PbAu2P2 (Cmcm), under biaxial strain of -0.75% in the (010) plane; PBE; DOS within ~0.2 eV of E_F: 0.331 states/eV per atom; strain energy E_s: 1.271 meV per atom; mean biaxial stress (tension positive): -1.310 GPa
AlInNSb (P3m1), +2% strain along [0001], no Poisson relaxation; PBE; DOS within ~0.2 eV of E_F: 0.243 states/eV per atom; strain energy E_s: 3.574 meV per atom; stress along the uniaxial loading direction (positive for tension): 2.515 GPa
FeCuK2H6 (P4/mmm); AM05; DOS within ~0.2 eV of E_F: 0.437 states/eV per atom; spin polarization near the Fermi level: -78.89 %; max. atomic spin moment m_s: 1.786 μ_B
Co6TaTi (P4/mmm); PBEsol; DOS within ~0.2 eV of E_F: 1.068 states/eV per atom